DFT results

* Zn₂KRbSb₂ (P3̄m1, No. 164): r²SCAN+rVV10 m_h (∥ ab) 0.23 mₑ, m*_h,∥c 4.7 mₑ
* Zr3NiPdAuAl3 (P-6): DFT (r2SCAN) atomic volume 17.4 Å3/atom
* AlPt₃Pd₆ (P2₁/m, No. 11): DFT (r2SCAN) mean atoms-in-molecules (AIM) basin volume for Pd 15.4 Å³, mean atoms-in-molecules (AIM) basin volume for Pt 16.7 Å³, mean atoms-in-molecules (AIM) basin volume for Al 5.7 Å³
* Sn₂NpLiBr₈ (P2/m, No. 10): r²SCAN+rVV10 volume magnetization μ_0M 0.12 T